Computed values

When substitutional magnesium on an ruthenium site in a-Ru72B28 (sample mean, one value per site) is calculated with RPBE on r2SCAN geometries (remark: not checked against measurements; a learned potential made the glass), the substitution energy relative to bulk Mg and bulk Ru is -0.05 eV.

We ran r2SCAN+rVV10 on the reaction O-H* + ZnEt2 → O-ZnEt* + C2H6 (first ligand exchange) on hydroxylated rutile SnO2(110) with 4.7 terminal OH and 4.7 bridging OH per nm² (lateral cell area of 1.29 nm²) (remark: not checked against measurements; sensitive to the slab's thickness) and found that its reaction energy after desorption of the gaseous product, relative to the separated reactants is -1.54 eV, its reaction energy at the most stable site found, from separated reactants to separated products is -1.90 eV, its energy of the adsorbed products relative to the separated reactants, before desorption is -1.83 eV and its product desorption energy is 0.29 eV.

We ran r2SCAN ΔSCF on HSE06 geometries on an O atom (bonded to 3 Zr at 2.07 to 2.15 Å; 2.0 Å from the defect's centre; 3.9 Å into the amorphous ZrO2 from the interface) at an O vacancy (charge +2; 5.7 Å into the amorphous ZrO2 from the interface) in a stack of bilayer of a-ZrO2 on top of a-Al2O3 (remark: atoms' shifts narrowly missed their lab check; one small model of the interface; includes a wider rearrangement of the stack) and found that its O 1s CLS vs. the same atom with the defect absent is 1.13 eV.

When an O atom (bonded to 2 Ga and 1 Zn; 2.95 Å from the defect) at interstitial H (charge +1; as a hydroxyl; nearest metals Ga at 2.5 Å, In at 2.6 Å, In at 2.7 Å, In at 2.8 Å and In at 2.8 Å) in amorphous In-Ga-Zn-O (In:Ga:Zn = 3:2:1) is calculated with HSE06 on r2SCAN geometries (remark: such values missed their lab check; a learned potential made the glass), the oxygen-17 quadrupolar coupling C_Q is 5.29 MHz.

We ran RPBE on r2SCAN+rVV10 geometries on the short-circuited Au(111)/Pca2_1-ZrO2(001)/Au(111) heterostructure (8 cation layers, mismatch taken up by straining the fcc Au, abrupt interfaces, no domain walls, P = 0 taken at cubic fluorite) (remark: the same calculation in HSE06 missed its lab check; an electrode reconstructed) and found that its electron barrier height for polarization directed away from the interface is 2.40 eV, its electron injection barrier at the electrode to which the polarization points is 2.57 eV, its depth of the valence-band maximum below the electrode Fermi level (P away from the interface) is 1.61 eV and its EF − EV at the interface that the polarisation points towards is 1.44 eV.

When the reaction RuF5* → RuF4* + F* on Ru(0001) precovered with 4.9 C2H5 per nm² (1.02 nm² cell) is calculated with harmonic transition-state theory on optB88-vdW//rev-vdW-DF2 (remark: the same calculation in rev-vdW-DF2 missed its lab check on clean surfaces' barriers; the layer rearranges into a higher form than its reference, and a lower one may exist; the layer has a lower arrangement that the search missed; the search may have missed a lower arrangement of the layer; may be too fast, as any rise to the separated fragments isn't counted; further bonds break past the saddle), the decadic logarithm of the forward rate coefficient in s⁻¹ at 200 °C is 10.8, the decadic logarithm of the forward rate coefficient in s⁻¹ at 300 °C is 11.3 and the decadic logarithm of the forward rate coefficient in s⁻¹ at 400 °C is 11.6.

When a free-standing (101) slab, 1.12 nm thick, of CuAl2 (copper dialuminide) (space group I4/mcm) (18 atomic planes, both surfaces ending in Al 0.34 Å above the adjacent Cu plane as cut, ordered Cl overlayer adsorbed on the upper surface at a coverage of 4.3 atoms nm⁻²) is calculated with DFT-r2SCAN, the relaxed d_1,2 (top layer = 1) is 0.201 Å, the relaxed d_2,3 (top layer = 1) is 0.511 Å and the relaxed d_3,4 (top layer = 1) is 1.039 Å.

We ran r2SCAN+rVV10 on the etch step (*Ge)SiBr3 + HCl(g) → *GeH + SiBr3Cl(g) (HCl breaking the last Si-Ge back bond) on Ge(111), with one H on each top Ge atom (1.25 nm² cell) (remark: this method missed its lab check on barriers) and found that its forward barrier from the adsorbed state is 2.05 eV, its ΔE‡ measured from the separated reactants is 1.84 eV, its energy barrier for the back reaction from the adsorbed product complex is 2.39 eV and its overall activation barrier including desorption (largest uphill energy difference from any state to a later one) is 2.05 eV.

We ran ωB97M-V//ωB97X-D3(BJ) on the gas-phase protolysis RhCp(CO)2 + CH3CH2OH → Rh(CH3CH2O)(CO)2 + CpH and found that its Eckart κ(T) for the highest transition state at T = 100 °C is 1, its Eckart κ(T) for the highest transition state at T = 200 °C is 1, its Eckart κ(T) for the highest transition state at T = 300 °C is 1 and its Eckart κ(T) for the highest transition state at T = 400 °C is 1.

When Zr substituting for Si complexed with S substituting for O (Zr(Si)–S(O)) in quartz (silicon dioxide) (space group P3_221) (charge +1, spin 1/2, about C1 symmetry, nucleus: O with 1 Si at 1.61 Å and 1 Zr at 1.94 Å, 2.82 Å from the atom with the most spin) is calculated with PBEsol on HSE06 geometries, the a_iso(¹⁷O) is -14.1 MHz, the axial component of the ¹⁷O hyperfine tensor, (A∥ − A_iso)/2 is -7.50 MHz, the ¹⁷O CQ is -2.39 MHz and the integrated spin magnetization in the atom's Voronoi volume is 0.050 electrons.

When the Ir(C2H4)2(acac) adsorbate on Ir(111) in the presence of 6.2 pre-adsorbed CH3 per nm² (1.61 nm² cell, acac: acetylacetonate) is calculated with rev-vdW-DF2, the internal Ir-C bond length of the adsorbate is 2.11 Å, the longest carbon-carbon bond length in the adsorbate is 1.50 Å, the internal Ir-O bond length of the adsorbate is 2.04 Å and the internal C-O bond length of the adsorbate is 1.29 Å.

We ran DFT-r2SCAN on an In atom (neighbours O at 2.18, 2.19, 2.30, 2.37 and 2.45 Å; H at 1.72 Å; nearest metal Ga at 3.10 Å; 1.72 Å from the defect) at an O vacancy with one H 3.2 Å away (charge -1; as H on metal; the missing O was bonded to 2 In, 1 Ga and 1 Zn; the metals nearest to the vacant site are Ga at 1.5 Å, In at 1.9 Å, In at 2.1 Å, Ga at 3.7 Å and In at 3.8 Å) in amorphous In-Ga-Zn-O (In:Ga:Zn = 4:1:1) (remark: such values missed their lab check, which had only other elements; a learned potential made the glass; it may ionize in a larger cell; metals trap two of the electrons, and in HSE06 such forms are almost never as stable as charge +1; includes a lasting rearrangement of the glass) and found that its quadrupole coupling constant C_Q of ¹¹⁵In is -408 MHz and its EFG asymmetry parameter η is 0.41.

We ran DFT-HSE06 on Si substituting for Zn complexed with Cu substituting for Zn (Si(Zn)–Cu(Zn)) in ZnO (zinc(II) oxide) (global-minimum configuration found for each charge state) (remark: not checked against measurements) and found that its relaxation volume of the defect with charge +1, electron chemical potential at the VBM is 0.6 Å^3, its Ω_rel for q = +1 with EF at the conduction-band minimum is 3.2 Å^3, its ∂E^f/∂ε_biax, (001) plane, tensile ε > 0, q = +1, EF = VBM is -21 meV/%, its strain derivative of the defect formation energy for uniaxial stress along [100] (tensile strain positive), charge state +1, EF at the VBM, minimum over defect orientations is -28 meV/% and its max ∂E_form/∂ε for [100] uniaxial stress, tension positive, maximum taken over orientations, charge state q = +1, εF = VBM is 9 meV/%.

When the removal of one surface atom as LaF3(g) on hexagonal La2O3(0001), originally bare, with an adsorbed HF density of 11.6 nm⁻² (A = 1.20 nm² per surface cell) is calculated with HSE06//r2SCAN+rVV10 (remark: not checked against measurements; a rebuilt layer, which a real surface needn't reach; an upper bound), the ΔE_rem (minimum over sites found, any ligands supplied by the surface) is 3.31 eV.

When the band of the Si-Cl stretch of Cl bonded to Si (mixed with the motion of the slab's own bonds; rock of SiH3 bonded to Si; one mode per cell) at the reacting site after the step SiH3Cl(g) → SiH3* + Cl* (at the two atoms of one dimer (bare Si and bare Si)) on otherwise H-covered Si(001)-2×1 (2.4 nm² cell) is calculated with DFT-PBEsol (remark: the product may have lower forms), the mean length of the bonds involved in the stretch is 2.092 Å.

When an In atom (neighbours O at 2.02, 2.05, 2.06 and 2.10 Å; nearest metal In at 3.20 Å; 2.22 Å from the defect) at an O vacancy (charge +2; the missing O was bonded to 3 In; nearest metals In at 2.2 Å, In at 2.4 Å, In at 2.6 Å, In at 3.0 Å and In at 3.4 Å) in In2O3 in the amorphous phase is calculated with LAK ΔSCF on r2SCAN geometries (remark: not checked against measurements; a learned potential made the glass; without the cell's charged background, about 0.2 eV higher per unit of positive charge), the EB(In 3d) − ⟨EB(In 3d, defect-free film)⟩ is 0.58 eV.